DFT results

With r²SCAN+rVV10, we obtain for amorphous Si₀.₁₁₇C₀.₈₈₃:H (40 at.% H, density 1.927 g/cm³) (remark: a learned potential made the glass) a minimum thermal conductivity κ_min at 300 K from the Cahill model of 1.8 W/mK, a κ_min (Cahill-Pohl, high-T limit) of 2.6 W/mK, a longitudinal acoustic (LA) sound velocity vLA of 8.69 km/s and a transverse speed of sound of 4.74 km/s. With r²SCAN+rVV10, we obtain for amorphous tantalum titanium oxide (Ta₀.₉Ti₀.₁O₂.₄₅) (remark: a learned potential made the glass) a minimum thermal conductivity κ_min at 300 K from the Cahill model of 0.77 W/mK, a κ_min (Cahill-Pohl, high-T limit) of 0.83 W/mK, a longitudinal acoustic (LA) sound velocity vLA of 4.02 km/s and a transverse speed of sound of 2.27 km/s. With r²SCAN+rVV10, we obtain for amorphous Te-Ge (47 at.% Ge, balance Te) (remark: a learned potential made the glass; its conductivities tend to be high) a minimum thermal conductivity κ_min at 300 K from the Cahill model of 0.29 W/mK, a κ_min (Cahill-Pohl, high-T limit) of 0.30 W/mK, a longitudinal acoustic (LA) sound velocity vLA of 2.49 km/s and a transverse speed of sound of 1.35 km/s. Calculations on amorphous Te-As-In (16 at.% As and 8 at.% In, balance Te) with r²SCAN+rVV10 (remark: a learned potential made the glass; its conductivities tend to be high) yield a minimum thermal conductivity κ_min at 300 K from the Cahill model of 0.23 W/mK, a κ_min (Cahill-Pohl, high-T limit) of 0.23 W/mK, a longitudinal acoustic (LA) sound velocity vLA of 2.16 km/s and a transverse speed of sound of 1.16 km/s. Calculations on amorphous silicon aluminum hafnium oxide (Al/(Si+Al+Hf) = 0.42, Hf/(Si+Al+Hf) = 0.13) with r²SCAN+rVV10 (remark: a learned potential made the glass) yield a minimum thermal conductivity κ_min at 300 K from the Cahill model of 1.1 W/mK, a κ_min (Cahill-Pohl, high-T limit) of 1.3 W/mK, a longitudinal acoustic (LA) sound velocity vLA of 5.78 km/s and a transverse speed of sound of 3.32 km/s. With r²SCAN+rVV10, we obtain for amorphous Te-Si-Ge (32 at.% Si and 13 at.% Ge, balance Te) (remark: a learned potential made the glass; its conductivities tend to be high) a minimum thermal conductivity κ_min at 300 K from the Cahill model of 0.30 W/mK, a κ_min (Cahill-Pohl, high-T limit) of 0.31 W/mK, a longitudinal acoustic (LA) sound velocity vLA of 2.66 km/s and a transverse speed of sound of 1.50 km/s. With r²SCAN+rVV10, we obtain for amorphous titanium aluminum tantalum oxide (Al/(Ti+Al+Ta) = 0.29, Ta/(Ti+Al+Ta) = 0.12) (remark: a learned potential made the glass) a minimum thermal conductivity κ_min at 300 K from the Cahill model of 1.2 W/mK, a κ_min (Cahill-Pohl, high-T limit) of 1.4 W/mK, a longitudinal acoustic (LA) sound velocity vLA of 6.30 km/s and a transverse speed of sound of 3.31 km/s. With r²SCAN+rVV10, we obtain for amorphous In20Ga8S66Se6 (remark: a learned potential made the glass; its conductivities tend to be high) a minimum thermal conductivity κ_min at 300 K from the Cahill model of 0.42 W/mK, a κ_min (Cahill-Pohl, high-T limit) of 0.43 W/mK, a longitudinal acoustic (LA) sound velocity vLA of 3.19 km/s and a transverse speed of sound of 1.76 km/s.